Zn2SnO4(100) (Imma) [spinel (110)] on top of ScNiBi(110) (F-43m) by r²SCAN+rVV10 with HSE06 band edges -> valence band offset ΔE_v (positive if lower in ScNiBi) -2.38 eV, conduction band offset ΔE_c (positive if lower in ScNiBi) 0.23 eV
interface between Gd5Si3 and Si(111), with interfacial H by r²SCAN with HSE06 band edges (remark: this method failed its lab check; 4f levels left out) -> Schottky barrier height for electrons 0.32 eV, Schottky barrier height for holes 0.80 eV
PbBrF(001) (P4/nmm) on top of As2Te3(100) (C2/m) by r²SCAN+rVV10 with HSE06 band edges -> valence band offset ΔE_v (positive if lower in As2Te3) -2.68 eV
film of HoAs(100) (Fm-3m) on Ba5Ta4O15(0001) (P-3m1) by r²SCAN+rVV10 with HSE06 band edges (remark: this method failed a lab check: a barrier's change between two metals on one substrate; 4f levels left out) -> Schottky barrier height for electrons 0.56 eV, Schottky barrier height for holes 3.79 eV
Dy2O3(110) (Ia-3)/GeTe(11-20) (R3m) junction by r²SCAN+rVV10 -> work per unit area to separate the interface into two free surfaces 0.84 J/m^2, shortest interatomic distance across the interface 1.85 Å, interface dipole -1.69 eV
SrGd2O4(100) (Pnma)/BiPO4(0001) (P3_121) junction by r²SCAN+rVV10 -> work per unit area to separate the interface into two free surfaces 1.79 J/m^2, shortest interatomic distance across the interface 2.11 Å, interface dipole -3.04 eV
largely disordered AuCr/amorphous Al2O3 gate stack by r2SCAN (remark: a learned potential made the glass; this method failed its lab check) -> effective work function 4.427 eV
diamond-structured C(111) with a Pd(111) overlayer by r²SCAN+rVV10 -> separation between the metal and substrate slabs 1.95 Å